Simulation summary

r²SCAN predicts that BaMgCu2 (space group P63/mmc) has a Ba 5p orbital occupancy per atom of 6.0, a DOS-weighted average of E − EF over occupied Ba 5p states of -14.18 eV, a Cu 3d orbital occupancy per atom of 9.9 and a DOS-weighted average of E − EF over occupied Cu 3d states of -3.00 eV.

r²SCAN predicts that lanthanum tungsten nitride (space group Amm2, no. 38) has a La 5d orbital occupancy per atom of 1.2, a DOS-weighted average of E − EF over occupied La 5d states of -3.36 eV, a La 4f orbital occupancy per atom of 0.2, a DOS-weighted average of E − EF over occupied La 4f states of -2.05 eV, a W 5d orbital occupancy per atom of 3.4 and a DOS-weighted average of E − EF over occupied W 5d states of -4.54 eV.

r2SCAN+rVV10 predicts that C18H20CuN6O14 (space group P-1, no. 2) has a N 2p orbital occupancy per atom of 2.3, a nitrogen 2p band centre (filled states only, valence band top at zero) of -7.90 eV, a H 1s orbital occupancy per atom of 0.6 and a hydrogen 1s band centre (filled states only, valence band top at zero) of -5.60 eV.

r²SCAN gives Y2Sc2Si2O (space group I4/mmm) an Y 4d orbital occupancy per atom of 2.0, a DOS-weighted average of E − EF over occupied Y 4d states of -2.32 eV, a Sc 3d orbital occupancy per atom of 1.8, a DOS-weighted average of E − EF over occupied Sc 3d states of -3.08 eV, a Si 3p orbital occupancy per atom of 3.4 and a DOS-weighted average of E − EF over occupied Si 3p states of -2.43 eV.

r2SCAN+rVV10 gives K2CuSnCl5 (space group Cmc21) a K 3p orbital occupancy per atom of 6.0, a potassium 3p band centre (filled states only, valence band top at zero) of -13.65 eV, a Cu 3d orbital occupancy per atom of 9.8, a copper 3d band centre (filled states only, valence band top at zero) of -0.96 eV, a Sn 5s orbital occupancy per atom of 1.9 and a tin 5s band centre (filled states only, valence band top at zero) of -5.82 eV.

r²SCAN gives AlCr3VS8 (space group R3m, no. 160) an Al 3p orbital occupancy per atom of 1.6, a Cr 3d orbital occupancy per atom of 4.7, a chromium 3d band centre (filled states only, valence band top at zero) of -2.29 eV, a V 3d orbital occupancy per atom of 3.6, a vanadium 3d band centre (filled states only, valence band top at zero) of -2.53 eV and a S 3p orbital occupancy per atom of 4.6.

r2SCAN+U gives Rb8Ni3O8 (space group C2/m) a Rb 4p orbital occupancy per atom of 6.0, a rubidium 4p band centre (filled states only, valence band top at zero) of -10.51 eV, a Ni 3d orbital occupancy per atom of 8.1, a nickel 3d band centre (filled states only, valence band top at zero) of -3.82 eV, an O 2p orbital occupancy per atom of 5.2 and an oxygen 2p band centre (filled states only, valence band top at zero) of -2.03 eV.

r2SCAN+rVV10 gives Rb8O3I2 (space group C2/m, no. 12) a Rb 4p orbital occupancy per atom of 6.0, a rubidium 4p band centre (filled states only, valence band top at zero) of -11.16 eV, an O 2p orbital occupancy per atom of 5.4, an oxygen 2p band centre (filled states only, valence band top at zero) of -0.28 eV, an I 5p orbital occupancy per atom of 5.7 and an iodine 5p band centre (filled states only, valence band top at zero) of -3.25 eV.

r2SCAN+rVV10 predicts that Th6RuTe2 (space group P-62m, no. 189) has a Th 6d orbital occupancy per atom of 2.9, a DOS-weighted average of E − EF over occupied Th 6d states of -1.99 eV, a Th 5f orbital occupancy per atom of 0.5, a DOS-weighted average of E − EF over occupied Th 5f states of -1.31 eV, a Ru 4d orbital occupancy per atom of 7.2 and a DOS-weighted average of E − EF over occupied Ru 4d states of -2.53 eV.

r²SCAN predicts that Sc4Cu3Ag (space group Pmmm, no. 47) has a Sc 3d orbital occupancy per atom of 1.9, a DOS-weighted average of E − EF over occupied Sc 3d states of -1.83 eV, a Cu 3d orbital occupancy per atom of 9.7, a DOS-weighted average of E − EF over occupied Cu 3d states of -3.29 eV, an Ag 4d orbital occupancy per atom of 9.7 and a DOS-weighted average of E − EF over occupied Ag 4d states of -5.63 eV.

r²SCAN gives Ca3C3S (space group Cm) a C 2p orbital occupancy per atom of 3.6, a S 3p orbital occupancy per atom of 5.4 and a sulfur 3p band centre (filled states only, valence band top at zero) of -3.77 eV.

r2SCAN+rVV10 gives Tl6I5F (space group C2/m, no. 12) a Tl 6s orbital occupancy per atom of 1.9, a thallium 6s band centre (filled states only, valence band top at zero) of -4.24 eV, a Tl 6p orbital occupancy per atom of 0.8, a thallium 6p band centre (filled states only, valence band top at zero) of -2.58 eV, an I 5p orbital occupancy per atom of 5.2 and an iodine 5p band centre (filled states only, valence band top at zero) of -1.65 eV.